Calculated properties

According to HSE06 hybrid DFT, Sc on Sb's site in orthorhombic Sb2Se3 in Pnma (on the 4c site with 5 Se neighbours at a mean 2.84 Å) has a distance from the Sc atom to its nearest neighbour, Se (charge +2) of 2.66 Å, a displacement of the Sc atom from the lattice site (charge +2) of 0.77 Å, a distance from the Sc atom to its nearest neighbour, Se (charge 0) of 2.53 Å and a displacement of the Sc atom from the lattice site (charge 0) of 0.28 Å.